First-principles data

zinc silicate-V (+1.5% equibiaxial strain in (001)) was studied in PBEsol, where its elastic strain energy equals 3.420 meV per atom and its average in-plane stress (tensile positive) equals 3.698 GPa.

Within HSE06, GaAl2P3 (gallium aluminum phosphide) [#156] (-0.8% strain applied along the [0001] axis) is found to have a calculated minimum direct band gap of 2.888 eV.

Within r2SCAN, Ba2CoB2O6 [#166] (biaxially strained by +3.6% in the (0001) plane, cell otherwise fixed) is found to have a calculated VBM–CBM gap of 0.00 eV.

Within PBEsol, MnCr6Ga6 [Immm] is found to have a cell volume per atom of 13.7 Å3/atom.

Within PBEsol, RhNi3Cu4 [I4/mmm] (at 15 GPa) is found to have a lattice parameter along the a axis of 3.466 Å, a cell parameter along the c axis of 14.10 Å, a crystallographic density Dx of 10.45 g cm⁻³ and an average nearest-neighbor distance ⟨dNN⟩ of 2.433 Å.

Sn8Se5STe2 [F222] was studied in PBEsol, where its cell volume per atom equals 27.1 Å3/atom.

ScRhGe (scandium rhodium germanide) [#189] (+0.8% strain applied along the [11-20] axis) was studied in r2SCAN+rVV10, where its mean density of states in a window of roughly ±0.2 eV centred on EF equals 0.365 states/eV per atom, its elastic strain energy equals 0.653 meV per atom and its axial stress under uniaxial loading (tensile positive) equals 1.598 GPa.

CoPd4In5 intermetallic [#123] was studied in MACE-MPA-0 (machine-learned potential), where its lowest optical phonon frequency at Γ (imaginary shown as negative) equals 41.40 cm-1.

Al2B3As3Sb2 [#44] (+3% strain applied along the [010] axis) was studied in HSE06, where its mean density of states in a window of roughly ±0.2 eV centred on EF equals 0.039 states/eV per atom.

Within HSE06, CdGeZn2O4 [P2/m] is found to have a calculated VBM–CBM gap of 1.75 eV.

Ba2CdSeO6 [Fm-3m] (on the lattice of Ba2MgSeO6) was studied in QSGW, where its 589 nm reflectivity equals 10.72 %, its index of refraction n for 589 nm light equals 1.974, its optical extinction coefficient at a wavelength of 589 nm equals 0.000, its index of refraction n for 193 nm light equals 2.111 and its optical extinction coefficient at a wavelength of 193 nm equals 0.205.

Li2HgSiSe4 [#31] was studied in HSE06, where its calculated minimum direct band gap equals 2.426 eV and its median photon energy of the optical transitions equals 6.398 eV.